Compound & Symmetry & Method & Total magnetic moment per atom [μ_B/atom] \\
\hline
YBrCl$_6$ & C2/c & r²SCAN+rVV10 & 0.00 \\
W$_3$SiP$_2$ & P$\bar{6}$2m & r²SCAN & 0.00 \\
CsAgH2 & I4/mcm & r²SCAN+rVV10 & 0.00 \\
RbCl$_3$ & Pnnm & r²SCAN+rVV10 & 0.00 \\